First-principles data

PBEsol on HSE06 geometries predicts that the H$_{\mathrm{i}}$–W$_{\mathrm{Hf}}$ pair in ordered Hf$_{0.5}$Zr$_{0.5}$O$_2$ (Pc, #7) (polar orthorhombic phase, Hf and Zr in alternate (001) planes, charge -1, spin 1, about C1 symmetry, nucleus: Zr with 7 O at 2.04 to 2.26 Å, 3.41 Å from the atom with the most spin) has a net unpaired spin inside the atomic Voronoi polyhedron of 0.012 electrons.